{"compound": "Si(100)-(2×1), with one H on each dimer atom", "system": "surface Si atom (bonded to 3 Si, and to O of the adsorbate; level with the adsorbate-free surface's top heavy atom) beside reacted HCOOH (turned into CH3O2 (with H from the slab, on Si)), coverage 0.85 per nm²", "method": "HSE06 ΔSCF on r²SCAN+rVV10 geometries", "remark": "other products may be lower", "Si 2p3/2 binding energy (referenced to the vacuum level of the adsorbate-free surface, calibrated to one measured line) [eV]": 104.80, "Si 2p3/2 core-level shift with respect to the substrate line [eV]": 0.89}
{"compound": "hydroxylated α-cristobalite SiO2(101) (single silanols, 4.9 OH/nm²)", "system": "Si atom (in SiH3; bonded to 3 H, and to O of the surface) of the adsorbed product of the step O-H* + Si2H6 → O-SiH3* + SiH4, coverage 0.61 per nm²", "method": "PBEsol ΔSCF on r²SCAN+rVV10 geometries", "remark": "its lab check passed, but had no case like this; the product may have lower forms", "Si 2p3/2 binding energy (referenced to the vacuum level of the adsorbate-free surface, calibrated to one measured line) [eV]": 107.30, "Si 2p3/2 core-level shift with respect to the substrate line [eV]": -1.10}